Calculated properties

Task: estimate the r2SCAN+rVV10 result for MnNb3Se8 (space group P-3m1).
Answer: calculated band gap 0.0 eV

Q: What does DFT-r2SCAN give for Cu5GaO4 (space group P1)?
A: The energy of formation is -0.9 eV per atom.

Task: estimate the r2SCAN+rVV10 result for Fe2PdSb6 (space group Pnnm).
Answer: bulk modulus 94 GPa

Task: estimate the r2SCAN+rVV10 result for MgZnNiPtS4 (space group P42mc).
Answer: net moment 0.0 μB per atom